[r2SCAN+rVV10//rev-vdW-DF2] reaction Ru(chd)(CO)3* + O* → Ru(cyclo[CH2CHCHCHCHCH])(CO)3* + OH* on Ru(10-15), chd: 1,3-cyclohexadiene (remark: the same calculation in rev-vdW-DF2 missed its lab check; the barrier may be far too high, as the path may not begin at the reactant's lowest pose): activation barrier from the separately adsorbed reactants = 1.84 eV
[r2SCAN+rVV10//rev-vdW-DF2] the reaction Si2H6* + Br* → SiH3SiH2* + HBr* on Si-terminated TaSi2(10-12) precovered with 7.9 Br per nm², 1.53 nm² cell (remark: the same calculation in rev-vdW-DF2 missed its lab check on clean surfaces' barriers; the surface itself rearranges; it may split as it lands; the layer rearranges into a higher form than its reference, and a lower one may exist; an adsorbed state may be short-lived; the layer has a lower arrangement that the search missed; the barrier may be too high, as the path starts above the reactants' lowest state; may include a further rebuilding of the surface): activation barrier from the separately adsorbed reactants = 1.93 eV
[rev-vdW-DF2] elementary step (CH3)3CNH2* + O* ⟶ (CH3)3CNH* + OH* on O-precovered Mo(110) at 10.7 O per nm², periodic surface cell of 1.12 square nanometres (remark: this method missed its lab check on clean surfaces' barriers; the layer has a lower arrangement that the search missed; the layer rearranges into a higher form than its reference, and a lower one may exist): activation barrier from the separately adsorbed reactants = 1.19 eV, energy of the transition state less that on the clean surface, both relative to the gas = 0.64 eV
[optB88-vdW//rev-vdW-DF2] the reaction NH3* + Br* → NH2* + HBr* on Mo/Si-terminated tetragonal MoSi2(110) (remark: the same calculation in rev-vdW-DF2 missed its lab check): activation barrier from the separately adsorbed reactants = 1.68 eV